Simulation summary

Zr on Hf's site next to a vacancy of Hf in HfO2 (Pca21) was studied in PBE0 (remark: the host may rearrange around Zr_Hf–v_Hf(-1); Zr_Hf–v_Hf can rearrange into a lower defect; the host may rearrange around v_Hf(-1); v_Hf can rearrange into a lower defect), where its pair binding energy (energy cost of separating the pair) for (Zr_Hf-V_Hf)^- formed from Zr_Hf^0 + V_Hf^- equals 0.04 eV.